At the vdW-DF-cx level, monoclinic Mg₄CdZnAs₄ (Pm, no. 6) shows an E_form of -0.47 eV per atom.